DFT (r2SCAN) predicts that monoclinic Au2 In1 Rh1 Sr8 [#10] has a plasma frequency of 2.00 eV, a rms Fermi velocity of 3.10 ×10⁵ m/s, a resistivity times mean free path of 41.6 ×10⁻¹⁶ Ω m², a lowest plasma frequency of 1.90 eV, a highest plasma frequency of 2.06 eV and a resistivity times mean free path along best axis of 37.6 ×10⁻¹⁶ Ω m².